Calculated properties

chalcopyrite AgAlTe2 | HSE06 | theoretical Eg 2.09 eV [experiment: band gap 2.27 eV]